{"compound": "monoclinic P21/c Hf₀.₅Zr₀.₅O₂ with 3.12% cation-site Ba doping and 1.56% of O sites vacant for charge compensation", "system": "epitaxially strained to the (001) plane of the polar phase at 0% biaxial strain, in its own lowest-energy orientation, single Zr₁₆Hf₁₅BaO₆₃ SQS", "method": "HSE06 on r²SCAN+rVV10 geometries", "remark": "not checked against measurements", "energy relative to the polar Pca21 film [meV per formula unit]": -39.4}
{"compound": "Ru(dmbd)(CO)3 adsorbed on Al-terminated RuAl(100) precovered with 6.2 CH3 per nm²", "system": "1.61 nm² cell, dmbd: 2,3-dimethylbutadiene", "method": "rev-vdW-DF2", "remark": "this method missed its lab check on clean surfaces; it binds differently on the clean surface", "change in adsorption energy from the clean surface (positive if weaker) [eV]": 0.64}
{"compound": "a single Ag adatom on Zn(0001)", "method": "RPBE", "remark": "the same calculation in r2SCAN+rVV10 missed its lab check on metal adatoms", "adsorption energy from the free atom (negative if bound) [eV]": -1.166}
{"compound": "cubic SrTiO₃ (Pm-3m) with Y/(Y+Sr) = 6.25% (1.0×10²¹ cm⁻³)", "system": "periodic charge-neutral doping, pristine r2SCAN lattice constants, SOC not included", "method": "LAK on r²SCAN geometries", "remark": "not checked against measurements; forms that distort the whole host were lower", "dopant scattering potential for electrons (rms matrix element times cell volume, between states 0.80 Å⁻¹ apart and 0.09 eV from the band edge) [eV Å³]": 5}
{"compound": "ligand-transfer intermediate in the gas-phase reaction Ru(CH₃)₂Cl₂ + Al(CH₃)₃ → Ru(CH₃)₃Cl + Al(CH₃)₂Cl", "system": "S = 1, with both the original and the newly formed bonds", "method": "ωB97X-D3(BJ)", "net spin population on the first reactant's atoms": 1.92}
{"compound": "BPSG (Si₂₈B₆P₄O₇₅ model, Si:B:P = 14:3:2)", "system": "reaction P=O + H2 → P(H)-OH of one molecule with one P=O bond, at one 1.46 Å bond picked as typical, with the attacked P bonded to 4 O, and the double bond's O to 1 P, at the transition state", "method": "r²SCAN+rVV10", "remark": "the glass is a bond-switching model", "imaginary wavenumber with the rest of the glass held still [cm-1]": 1529, "distance from the attacked P to the double bond's O [Å]": 1.54, "distance from the attacked P to the molecule's attacking H [Å]": 1.79, "distance from the molecule's attacking H to the transferred H [Å]": 1.08, "distance from the double bond's O to the transferred H [Å]": 1.22}
{"compound": "CaF₂(111)", "system": "ligand transfer F* + Sn(acac)2 → acac* + SnF(acac), which hands acac to a top Ca atom (originally bonded to 7 F), 1.52 nm^2 surface supercell", "method": "r²SCAN+rVV10", "lower bound on the transition state's imaginary frequency [cm-1]": 38}
{"compound": "w-aluminum nitride", "system": "complex of a B-for-Al substitution and a B-for-Al substitution, charge +1, spin 1/2, about C1 symmetry, nucleus: Al with 4 N at 1.85 to 1.96 Å, 1.96 Å from the atom with the most spin", "method": "DD-PBE0 on HSE06 geometries", "remark": "the isotropic part lacks core polarization", "isotropic ²⁷Al hyperfine coupling a [MHz]": -23.8, "axial ²⁷Al hyperfine coupling b (A∥ = a + 2b) [MHz]": 1.01}
{"compound": "bare Co(0001)", "system": "surface Co atom (bonded to 9 Co, and to O of the adsorbate; 0.1 Å above the adsorbate-free surface's top heavy atom) beside the adsorbed product of the step OMe* → H2C=O* + H* (earlier: OMe is adsorbed alone), coverage 1.19 per nm²", "method": "RPBE ΔSCF on r²SCAN+rVV10 geometries", "remark": "its calibration, in a metal, may not carry over; the product may have lower forms; about the mean of a spin-split line", "core-level Co 2p3/2 binding energy (from the Fermi level, calibrated to one measured line) [eV]": 778.19}
{"compound": "hydroxylated m-ZrO₂(001) with 7.5 bridging OH/nm²", "system": "loss peak (mostly the bend of OH bonded to two Zr) in the infrared difference spectrum (after less before, reacting groups only, field normal to the surface, 20 cm-1 line width) of the step O-H* + SiMe3(NMe2) → O-SiMe3* + HNMe2, supercell cross-section 1.1 nm²", "method": "r²SCAN+rVV10", "remark": "not checked against measurements; the product may have lower forms", "infrared intensity lost (per cell, as that of one line of the same height) [km/mol]": 4.3}
{"compound": "bixbyite yttria", "system": "Fe-for-Y substitution, Y site, CN = 6 (O), d_avg = 2.28 Å, M = 4 μB (q = +1), 5 μB (q = 0)", "method": "DD-r²SCAN", "remark": "the host also self-traps holes; such values missed their lab check", "vertical emission energy if radiative (hole capture at charge 0) [eV]": 0.24, "vertical photoionization energy (hole release from charge +1) [eV]": 2.53}
{"compound": "SrZrO₃ (perovskite, 8 f.u.) with N-for-O substitution (×2) and O vacancy (×1)", "system": "lowest-energy configuration found, zero stress, space group P1, pseudocubic axes a ≤ b ≤ c, single-domain response at 0 K and constant strain", "method": "DFT (LDA)", "remark": "not checked against measurements; the cell is polar, so this may be a frozen ferroelectric's response", "permittivity between fields of ±1 MV/cm (along b)": 34.0, "polarization induced by 1 MV/cm (along b, in the stiffer sense) [μC/cm²]": 2.91, "energy density stored at 1 MV/cm (along b, in the stiffer sense) [J/cm³]": 1.45, "polarization induced by 1 MV/cm (along b, in the softer sense) [μC/cm²]": 2.94, "energy density stored at 1 MV/cm (along b, in the softer sense) [J/cm³]": 1.47}
{"compound": "HfO2/SiO2 on Si0.75Ge0.25(001) strained to Si", "system": "Ge atom (bonded to 1 B at 2.08 Å, 2 Si at 2.38 to 2.40 Å and 1 Ge at 2.43 Å; bonded to the added B; 1.7 Å into the Si0.75Ge0.25 from the Si0.75Ge0.25/SiO2 interface at the channel's lower face) at a Si dangling bond (backed by two Ge and one O) with B in place of the Si (charge 0; 0.9 Å into the Si0.75Ge0.25 from the Si0.75Ge0.25/SiO2 interface at the channel's lower face) in a stack", "method": "r²SCAN ΔSCF on HSE06 geometries", "remark": "atoms' shifts narrowly missed their lab check; one small model of the interface; the alloy is an ordered stand-in", "core-level Ge 2p binding-energy shift (relative to the mean line inside the Si0.75Ge0.25 without the defect) [eV]": -0.12}
{"compound": "4-atom iron nucleus on the clean GaN(101̄0) surface", "system": "without surface reaction", "method": "r²SCAN+rVV10", "remark": "this method missed its lab check; rests on an intact structure that is metastable against reacting with the surface; the flat form isn't level", "energy of the heaped or upright form less the flat-lying form [eV]": 0.51}
{"compound": "pristine (110) facet of Ta", "system": "ordered monolayer of the carboxylic acid C13H23F3O2 (R-COOH → RCOO* + ½ H2, R = 12,12,12-trifluorododecyl), 3.26 molecules/nm², 1 per cell", "method": "rev-vdW-DF2", "remark": "not checked against measurements; a carboxylate has bent over, and binds through its carbon too", "reaction energy per molecule (from the uncoated surface and the gas, negative if favourable) [eV]": -4.71, "reaction energy per area (from the uncoated surface and the gas, negative if favourable) [eV/nm²]": -15.3}
{"compound": "amorphous In₂O₃", "system": "In atom (bonded to 5 O; 3.70 Å from the defect) at interstitial H (charge +1; as a hydroxyl; nearest metals In at 2.5 Å, In at 2.6 Å, In at 2.6 Å, In at 3.0 Å and In at 3.4 Å)", "method": "LAK on r²SCAN geometries", "remark": "such values missed their lab check, which had only other elements; a learned potential made the glass", "quadrupole coupling C_Q of ¹¹⁵In [MHz]": 144}
{"compound": "the reaction Co(CH2CHCH2)(CO)3(g) + 2 SiH3CH3(g) → CoSi2(s) + 5/2 C2H4(g) + 3 CO(g) + 7/2 H2(g)", "method": "RPBE//rev-vdW-DF2", "remark": "this method missed its lab check, putting depositions too far uphill", "electronic reaction energy [eV]": 2.70, "reaction free energy with each gas at 1 bar (200 °C) [eV]": -1.34, "reaction free energy with each gas at 1 bar (300 °C) [eV]": -2.09, "reaction free energy with each gas at 1 bar (400 °C) [eV]": -2.83}
{"compound": "alpha-quartz germania", "space_group": "P3₁21", "system": "interstitial Br atom, lowest-energy state along the hop path", "method": "DFT-HSE06", "remark": "a rival form or path lies close; not checked against measurements", "relaxation volume (charge -1, Fermi level at the valence band top) [Å³]": 41.0, "relaxation volume (charge -1, Fermi level at the conduction band bottom) [Å³]": 32.1}
{"compound": "hexagonal La2O3", "space_group": "P-3m1", "system": "Si on La's site next to a vacancy of La, charge -2, C1 but nearly Cs symmetry, atom: the defect's Si, with 4 O as neighbours", "method": "DFT-r2SCAN", "on-site force constant (stiffest axis, with all other atoms held) [eV/Å²]": 44.6, "on-site force constant (middle axis, with all other atoms held) [eV/Å²]": 39.2, "on-site force constant (softest axis, with all other atoms held) [eV/Å²]": 35.3}
{"compound": "Q³ α-cristobalite SiO₂(101) surface (4.9 SiOH nm⁻²)", "system": "band of the C-C stretch of CH bonded to two C and Hf (mixed with the bend of CH bonded to two C and Hf; the higher in wavenumber of 2 such; 4 modes per cell) at the reacting site before the step O-Hf(C5H5)2Cl* + H2O → O-Hf(C5H5)2(OH)* + HCl (earlier: HfCp2Cl2 binds at O-H and loses Cl as HCl), supercell cross-section 1.6 nm²", "method": "rev-vdW-DF2", "remark": "such values missed their lab check in r2SCAN+rVV10", "harmonic wavenumber (intensity-weighted mean) [cm-1]": 1365}
{"compound": "aqueous Zn-Te scission with HF as the etching species (Zn(OH)(H₂O)₂-TeH cluster for ZnTe)", "system": "3 additional explicit water molecules, 1 M etchant, pathway in which the metal first binds the incoming group", "method": "ωB97M-V/SMD//B3LYP-D4", "remark": "this method missed its lab check; includes the metal's uptake of water; the metal may hold too few waters", "electronic energy of the reactant complex relative to the separated reactants [kJ/mol]": -104.9, "electronic energy of the first transition state relative to the separated reactants (Zn-F forms) [kJ/mol]": -82.3, "electronic energy of the intermediate relative to the separated reactants (with the bond whole and a new group other than water on the metal) [kJ/mol]": -111.2, "electronic energy of the product complex relative to the separated reactants [kJ/mol]": -72.2}
{"compound": "initially clean Ru(101̄0) after adsorption of 6.5 Cl atoms per nm²", "system": "reaction Cl(g) → Cl(surface), 0.92 nm^2 surface supercell", "method": "r²SCAN+rVV10", "remark": "this method missed its lab check; r2SCAN+rVV10's magnetism here may be an artefact", "mean reaction energy (from zero up to this coverage) [eV]": -3.99}
{"compound": "4H-silicon carbide", "system": "complex of a C self-interstitial and a Ti-for-Si substitution, 4H polytype, charge -1, spin 1/2, on the quasi-cubic site of Si, about Cs symmetry, nucleus: Si with 4 C at 1.84 to 1.91 Å, 4.39 Å from the atom with the most spin, mean of 2 alike", "method": "r²SCAN on HSE06 geometries", "remark": "the isotropic part lacks core polarization", "isotropic ²⁹Si hyperfine coupling a [MHz]": -16.0, "axial ²⁹Si hyperfine coupling b (A∥ = a + 2b) [MHz]": -1.15}
{"compound": "gaseous MoCl(NCMe)", "system": "name: (acetonitrile)chloromolybdenum", "method": "ωB97M-V//ωB97X-D3(BJ)", "remark": "not checked against measurements; a ground state's spin is unsure; the ion may have a lower form", "adiabatic electron affinity (the anion is rearranged) [eV]": 1.50}